Calculated properties

crystal & space group & case & method & remark & result \\
\hline
MgGeAs2 & I-42d & - & PBE0-1/3 & - & calculated E_g (direct) 2.629 eV \\
PdPt₂SbTe & P2₁/m & - & r2SCAN meta-GGA & - & density 12.16 g/cm3; mean nearest-neighbour (NN) spacing 2.620 angstrom; lattice parameter a 6.441 angstrom; b lattice parameter 4.035 angstrom; c-axis lattice parameter 7.842 angstrom; conventional unit cell angle β 90.80 deg \\
ZrAgSb & Pnma & - & PET-OMat-S (machine-learned potential) & without LO-TO splitting & highest optical phonon frequency at Γ 182 cm-1 \\
InGa₆P₇ & I4̄m2 & +2% biaxial strain parallel to (110) & DFT (PBEsol) & - & volume per atom 21.2 Å³ per atom \\
GdAlH₆ & R3̄m & - & r2SCAN meta-GGA & - & formation energy from the elements -0.36 eV atom⁻¹ \\
Cs2SrCdSb2 & P-4m2 & - & MS2 & - & volume per atom 41.4 Å³ per atom \\
Mg₄Pt₂PdIn & R3̄m & - & HISS & - & volume per atom 16.9 Å³ per atom \\
Nb₂Pb & I4/mmm & - & DFT (PBEsol) & - & incompressibility 153 GPa \\